Simulation summary

Calculations on CsH2PO4 in P21/m (+1.5% biaxial strain in the (001) plane, other dimensions held) with DFT-PBE (remark: doubtful) yield a harmonic mean of the directional hole effective masses of 5.676 m_e. Calculations on ScGe2SbTe5 in P3m1 (+1% biaxial strain in the (10-10) plane) with DFT (LDA) yield a harmonic mean of the directional hole effective masses of 0.178 m_e. Calculations on trigonal lithium hexafluorozirconate (+0.5% biaxial strain in the (0001) plane) with DFT-PBEsol (remark: doubtful) yield a harmonic mean of the directional hole effective masses of 2.138 m_e. With DFT-PBE, we obtain for Zn3CdS4 in P3m1 (+6.75% shear strain between [0001] and [11-20]) a harmonic mean of the directional hole effective masses of 0.537 m_e, a ΔE vs. the undeformed cell of 7.018 meV per atom and a shear stress σs of 1.540 GPa. Calculations on NaYbS2 in R-3m with DFT-r2SCAN (remark: 4f levels left out) yield a harmonic mean of the directional hole effective masses of 0.541 m_e. Calculations on CsPbI3 in I4/mcm (+1.2% uniaxial strain along [100]) with rSCAN yield a harmonic mean of the directional hole effective masses of 0.206 m_e. With DFT (LDA), we obtain for InAl3N4 in I4/mmm (on the lattice of Sc3InN4) a harmonic mean of the directional hole effective masses of 0.508 m_e. Calculations on CuScO2 in P63/mmc (on the lattice of CuInO2) with DFT-PBE (remark: doubtful) yield a harmonic mean of the directional hole effective masses of 7.321 m_e. Calculations on NbTaLu2O8 in P2 with DFT-PBEsol yield a harmonic mean of the directional hole effective masses of 1.724 m_e. Calculations on Si5GeN8 in Cc with LAK yield a harmonic mean of the directional hole effective masses of 1.472 m_e. With DFT-PBEsol, we obtain for Nb2Pd3Se8 in Pbam (-1.2% uniaxial strain along [100]) (remark: doubtful) a harmonic mean of the directional hole effective masses of 0.740 m_e. Calculations on B2NP in P3m1 with DFT-PBE yield a harmonic mean of the directional hole effective masses of 0.320 m_e, a G_Hill of 185.3 GPa, a modulus of elasticity (Hill average) of 431.4 GPa, an elastic constant C11 of 444.1 GPa and an elastic constant C12 of 94.22 GPa.